Simulation summary

interstitial O at the Σ3 (112)[1-10] symmetric tilt grain boundary in diamond-cubic Si, charge 0, one solute atom per 1.45 nm²
functional: HSE06
remark: not checked against measurements
solute trapping energy at the most stable trap site relative to an interstitial site in bulk Si, negative if trapped: -0.80 eV